crystal, symmetry, case, theory, result
Ca2CdAsBi (010), Cmc21, 8.1 Å film, LDA, electron affinity (EA) 2.40 eV
Au3In, -, "(001) film, about 10 Å thick, with Sn for the outermost In", HSE06, theoretical energy band gap 0.00 eV
W4S4Te3Se, Cm, -, HSE06+D3(BJ), theoretical energy band gap 0.46 eV
Ag2GeO3 (100), Cmc21, 14.5 Å film, r2SCAN, electron affinity (EA) 5.23 eV
β-PbO, -, "Ir_Pb center, 1 in 16", DD-RSH-CAM, total spin moment per cell 1 μ_B; maximum local spin moment 0.792 μ_B
TbNi2Ge2, I4/mmm, -, HSE06, mean density of states in a window of roughly ±0.2 eV centred on EF 1.067 states/eV per atom; spin polarization P close to the Fermi level -61.80 %; maximum local spin moment 6.098 μ_B
Mg4Sc5Al, P4/mmm, -, r2SCAN, lattice parameter a 3.537 Å; c-axis length 17.89 Å
Y2ZnGa3, P3m1, "neutral Vac_Ga center (site 1 of 3), 24-atom cell", HSE06, mean density of states in a window of roughly ±0.4 eV centred on EF 0.387 states/eV per atom
Sr2N2F (010), C2/c, 4.2 Å film, PET-MAD-S 1.6 (machine-learned potential), surface energy per unit area 0.76 J/m^2
CdSiP2, I-42d, -, r2SCAN, Hill shear modulus 42.57 GPa; modulus of elasticity (Hill average) 109.1 GPa; C11 127.0 GPa; C12 58.69 GPa; C13 66.74 GPa; C33 109.6 GPa
TiBr2Cl, Ama2, -, rVV10, enthalpy of formation -1.62 eV atom⁻¹
CdHg2S3, I-4m2, "(100) surface, 4.1 Å film", MACE-MPA-0+D3(BJ) (machine-learned potential), surface energy per unit area 0.35 J/m^2